At the HSE06 hybrid DFT level, a C–N defect pair (CO–NO) in polar orthorhombic hafnia (Pca21) (charge 0, spin 1/2, on the O site with 4 Hf at a mean 2.18 Å and the O site with 4 Hf at a mean 2.18 Å, about C1 symmetry, nucleus: Hf with 6 O at 2.03 to 2.38 Å and 1 C at 2.57 Å, 2.57 Å from the atom with the most spin) (remark: the electron may be partly the host's own; the isotropic part lacks core polarization) shows a smallest-magnitude principal value of the ¹⁷⁷Hf hyperfine tensor of 28.9 MHz, a principal component of A(¹⁷⁷Hf) with the second-largest magnitude of 30.2 MHz and a ¹⁷⁷Hf principal hyperfine coupling constant (largest in magnitude) of 49.1 MHz.

At the HSE06 hybrid DFT level, Al on Zr's site next to F on O's site in HfZrO4 (Pc) (polar orthorhombic phase, Hf and Zr in alternate (001) planes, charge +1, spin 1/2, on the O site with 2 Hf and 1 Zr at a mean 2.11 Å, about C1 symmetry, nucleus: Hf with 7 O at 2.05 to 2.29 Å, 3.64 Å from the atom with the most spin) (remark: a lower, rearranged state exists; the isotropic part lacks core polarization) shows a smallest-magnitude principal value of the ¹⁷⁷Hf hyperfine tensor of -3.30 MHz, a principal component of A(¹⁷⁷Hf) with the second-largest magnitude of -4.24 MHz and a ¹⁷⁷Hf principal hyperfine coupling constant (largest in magnitude) of -4.34 MHz.

According to HSE06 hybrid DFT, a Hf–O defect pair (Hf_La–O_i) in hexagonal lanthana (charge +2, spin 1/2, about C1 symmetry, nucleus: Hf with 6 O at 2.05 to 2.27 Å, part of the defect, 3.2 Å from the atom with the most spin) (remark: the isotropic part lacks core polarization) has a smallest-magnitude principal value of the ¹⁷⁷Hf hyperfine tensor of -9.75 MHz, a principal component of A(¹⁷⁷Hf) with the second-largest magnitude of -10.2 MHz and a ¹⁷⁷Hf principal hyperfine coupling constant (largest in magnitude) of -11.1 MHz.

According to HSE06 hybrid DFT, a Be–Hf defect pair (BeGa–HfGa) in monoclinic gallium(III) oxide (charge +1, spin 1/2, on the Ga site with 4 O at a mean 1.84 Å and the Ga site with 6 O at a mean 2.00 Å, about C1 symmetry, nucleus: Hf with 6 O at 2.02 to 2.13 Å, part of the defect, 4.68 Å from the atom with the most spin) (remark: the isotropic part lacks core polarization) has a smallest-magnitude principal value of the ¹⁷⁷Hf hyperfine tensor of -0.01 MHz, a principal component of A(¹⁷⁷Hf) with the second-largest magnitude of 0.01 MHz and a ¹⁷⁷Hf principal hyperfine coupling constant (largest in magnitude) of 0.12 MHz.